Computed values

When Zr_{Y} in Y₂TeSe₂ (space group Immm) (at the chemical potential limit most favorable to the defect) is calculated with r2SCAN+rVV10 with HSE06 band edges (remark: further charges may be stable), the formation energy with the Fermi level at midgap is 0.17 eV.

When the (110) facet of BaZnF₄ (barium zinc fluoride) (space group Cmc2₁) (F termination above Ba, from the bulk band edges) is calculated with hybrid DFT (HSE06), the E_vac − E_VBM is 7.7 eV.